Computed values

r²SCAN predicts that a Zn atom (with a share of the trapped electrons; neighbours O at 2.01, 2.05 and 2.17 Å; nearest metal In at 2.77 Å; 4.71 Å from the defect) at interstitial H (charge -1; as a hydroxyl; nearest metals Zn at 2.2 Å, In at 2.4 Å, In at 2.6 Å, Zn at 2.7 Å and Zn at 2.8 Å) in a-InGaZnO (In:Ga:Zn = 2:1:3) (remark: such values missed their lab check; a learned potential made the glass; it may ionize in a larger cell; metals trap two of the electrons, and in HSE06 such forms are almost never as stable as charge +1) has a ⁶⁷Zn NQCC (C_Q) of 11.9 MHz and an EFG asymmetry parameter η of 0.66. harmonic transition-state theory on optB88-vdW//rev-vdW-DF2 gives SiHN(CH<sub>2</sub>CH(CH<sub>3</sub>)(O))(CH<sub>3</sub>)<sub>2</sub>* → dmap* + SiH* on Ni(111) (dmap: 1-dimethylamino-2-propoxide) (remark: the same calculation in rev-vdW-DF2 missed its lab check on barriers) a 200 °C forward rate constant, log10(k/s⁻¹) of 11.1, a 300 °C forward rate constant, log10(k/s⁻¹) of 11.5, a 400 °C forward rate constant, log10(k/s⁻¹) of 11.8 and a log10 of the site-normalized backward rate constant in s⁻¹ at unit coverages, 300 °C of 7.6. r²SCAN on HSE06 geometries predicts that Ca on Ga's site next to Mn on Ga's site in wurtzite GaN (P63mc) (charge +1, spin 1, about Cs symmetry, nucleus: N with 1 Mn at 1.82 Å and 3 Ga at 2.02 to 2.03 Å, 1.82 Å from the atom with the most spin, mean of 2 alike) (remark: in a test radical the isotropic part was over 25% off the all-electron value) has an a<sub>iso</sub>(¹⁴N) of -1.29 MHz and a nitrogen-14 anisotropic hyperfine parameter (A∥ − a)/2 of -1.55 MHz. HSE gives the K interstitial in ordered AlSb<sub>0.5</sub>As<sub>0.5</sub> (P-4m2, no. 115) (an ordered alloy) a d<sub>min</sub>(K–Al), q = +1 of 2.83 angstrom.